First-principles data

TaNb (space group Cmmm) by DFT (r2SCAN) → bulk elastic modulus 189 GPa